{"compound": "URuSb2", "space_group": "P4/nmm", "method": "BEEF-vdW", "total magnetic moment per atom [μ_B/atom]": 0.50}
{"compound": "Hg1 Mn6 Te7", "space_group": "I-4m2", "method": "DFT-PBEsol", "total magnetic moment per atom [μ_B/atom]": 2.08}
{"compound": "S4 Te2 V1 Zr2", "space_group": "Cm", "method": "rev-vdW-DF2", "total magnetic moment per atom [μ_B/atom]": 0.14}
{"compound": "Ag1 Gd1 Mg2", "space_group": "I4/mmm", "system": "at 1.5 GPa", "method": "PBEsol+U", "total magnetic moment per atom [μ_B/atom]": 0.00}
{"compound": "orthorhombic SrCuO2", "system": "-2% uniaxial strain along [010]", "method": "r²SCAN+rVV10", "total magnetic moment per atom [μ_B/atom]": 0.25}
{"compound": "monoclinic FeNbO4", "space_group": "P2/c", "system": "+2% biaxial strain in the (001) plane", "method": "DFT-r2SCAN", "total magnetic moment per atom [μ_B/atom]": 0.83}
{"compound": "Co4 Nb1 Ta1", "space_group": "P-3m1", "method": "rMGGAC", "total magnetic moment per atom [μ_B/atom]": 1.33}
{"compound": "Co1 Ge1 Pt1 Si1", "space_group": "P4mm", "system": "on the lattice of PtTiGeSi", "method": "DFT (LDA)", "total magnetic moment per atom [μ_B/atom]": 0.00}